Simulation summary

* an extra Co atom in amorphous TiSi2O6, charge 0, mean over cells: r²SCAN (remark: a learned potential made the glass; charge or spin leaves the guest in some cells) Bader net charge q_B of Co at the initial site of the migration path 0.72 e, total spin moment at the initial state (IS) of the hop 1 μB, distance from Co to its nearest atom at the start of migration 1.88 angstrom, initial-state strain energy of the glass matrix for migration 1.56 eV
* IrSi (#62), Co diffusing by the vacancy mechanism, Ir sublattice, paired with V_Ir, lattice parameters b < a < c: r²SCAN Bader charge on Co in the most stable configuration -0.04 e, m_Co, lowest-energy state 1.04 μB, relaxation volume Ω_rel of the lowest-energy state -7.5 Å³, nearest cobalt-silicon separation in the lowest-energy state 2.37 angstrom, nearest cobalt-iridium separation in the lowest-energy state 2.77 angstrom